Crystal  Space group  Functional  E_f [eV/atom]
hexagonal RaAuAs  P-6m2, no. 187  r2SCAN+rVV10  -1.0
TlAlMo2O8  P-3m1  DFT (r2SCAN)  -2.3
NaCl-type YS  -  DFT (r2SCAN)  -2.3
orthorhombic CaRhGe  Pnma, no. 62  DFT (r2SCAN)  -0.8
orthorhombic ThHf2Bi  Cmcm, no. 63  DFT (r2SCAN)  -0.4
orthorhombic ScTe5  Cmcm, no. 63  r2SCAN+rVV10  -0.5
tetragonal NiGa2  P4/mmm, no. 123  DFT (r2SCAN)  -0.3
tetragonal VSb2  I4/mcm, no. 140  DFT-PBE  -0.1
orthorhombic YUAsTe2  Cmcm, no. 63  DFT (r2SCAN)  -1.3
cubic Hg3Te2Cl2  I2_13, no. 199  DFT (r2SCAN)  -0.5
tetragonal La2Rh  I4/mcm, no. 140  DFT-PBE  -0.5
orthorhombic BaRh3Ge2  Imma, no. 74  DFT (r2SCAN)  -0.7